- 1,2,4-triazole adsorbed on Ru(0001), with a quarter layer of O in hcp hollows (2×2), undissociated, 0.99 molecules/nm²: vdW-DF2 shortest N(adsorbate)-Ru(surface) bond length 2.25 Å